{"formula": "Li2Nb3O3", "sg": "R-3m", "xc": "r2SCAN meta-GGA", "V/N [Å3/atom]": 12.2}